- H abstraction from adsorbed Ru(acac)2(CO)2, giving Ru(CH3C(O)CHC(CH2)O)(acac)(CO)2* and H*, on ruthenium(0001) bearing a C2H5 precoverage of 4.4 nm⁻², 1.59 nm² cell, acac: acetylacetonate: RPBE//rev-vdW-DF2 (remark: the layer rearranges into a higher form than its reference, and a lower one may exist; the search may have missed a lower arrangement of the layer; the top lies below the separated reactants or products) ETS(covered) − ETS(clean), both relative to the gas phase 2.68 eV
- O–O bond cleavage (O2* → 2 O*) on Rh(211) at a Cp precoverage of 1.7 per nm², 1.78 nm² cell: optB88-vdW//rev-vdW-DF2 (remark: the same calculation in rev-vdW-DF2 missed its lab check on clean surfaces' barriers; the search may have missed a lower arrangement of the layer; the clean surface's value is doubtful; the clean surface's cell may differ in width) ETS(covered) − ETS(clean), both relative to the gas phase -0.21 eV
- the reaction MoCl4* + Al* → MoCl3* + AlCl* on Mo(321) precovered with 5.4 Al per nm², 1.11 nm² cell: rev-vdW-DF2 (remark: this method missed its lab check on clean surfaces' barriers; the clean surface was searched harder than the layer; only an estimate, as no saddle converged) ETS(covered) − ETS(clean), both relative to the gas phase 1.97 eV